First-principles data

r2SCAN meta-GGA gives NaBa3N (space group P63/mmc) an energy of formation of -0.41 eV/atom.